Au₄CoY₅ (space group P4/mmm) | HSE06 | magnetic moment per atom: 0.1 μB/atom
rutile-type ruthenium dioxide, +1.5% shear strain between [110] and [001] | PBEsol | density of states N(E) averaged over approximately EF ± 0.2 eV: 0.589 states/eV per atom | strain energy per atom: 0.827 meV atom⁻¹ | shearing stress: 1.725 GPa
Al₆Mn₅ (space group Immm) | PBEsol | density of states N(E) averaged over approximately EF ± 0.4 eV: 0.736 states/eV per atom | electron spin polarization in an energy window around EF: -42.38 % | largest local spin magnetic moment μ_spin: 2.310 μB
Pd₂Co₃Ge₃ (space group P3m1) | HSE12s | density of states N(E) averaged over approximately EF ± 0.2 eV: 0.306 states/eV per atom | electron spin polarization in an energy window around EF: 1.63 % | largest local spin magnetic moment μ_spin: 2.379 μB
NaScS2 (space group R-3m), +1.5% uniaxial strain along [11-20] | SevenNet-0+D3(BJ) (machine-learned potential) | strain energy per atom: 1.135 meV atom⁻¹ | uniaxial tensile stress (negative in compression): 1.252 GPa
Ti₃GeN₂ (space group P6₃/mmc), -0.75% biaxial strain in the (11-20) plane | PBEsol | density of states N(E) averaged over approximately EF ± 0.4 eV: 0.448 states/eV per atom | strain energy per atom: 1.755 meV atom⁻¹ | mean in-plane stress (negative in compression): -3.256 GPa
Bi₂Ni₂CeLa (space group P-4m2) | PET-OMat-S (machine-learned potential) (remark: without LO-TO splitting) | highest-frequency Γ mode without LO–TO splitting: 146 cm^-1
ordered TaGa₀.₇₅Al₀.₂₅ (space group Pmm2) | HSE06 | Debye temperature (elastic): 325.8 K
PtTiO₄ (space group Immm) | SevenNet-l3i5 (machine-learned potential) | volume: 11 Å³ per atom
Al₄CuCoTi₂ (space group R-3m), -1% biaxial strain in the (11-20) plane | PBEsol | theoretical bandgap energy: 0.0 eV
In₂Au₄Ba₃ (space group C2/m), -0.8% uniaxial strain along [010] | OFR2 | density of states N(E) averaged over approximately EF ± 0.2 eV: 0.636 states/eV per atom
CoMnF₆ (space group R-3) | PBEsol | magnetic moment per atom: 0.0 μB/atom
Al₅N₂As₂Sb (space group R3m) | PBEsol | ΔEf: -0.3 eV/atom
Sc2CoAlO6 (space group R3) | mBEEF | theoretical bandgap energy: 2.4 eV
C₆H₁₀Cl₄N₄Pd (space group P-1) | optB88-vdW (remark: doubtful) | electron effective mass: 2.32 m_0
ZnPt₄Co (space group P4/mmm) | rVV10 | bulk modulus B0: 202 GPa